First-principles data

rhombohedral potassium niobate (R3m, No. 160); hybrid DFT (HSE06); calculated bandgap energy: 3.75 eV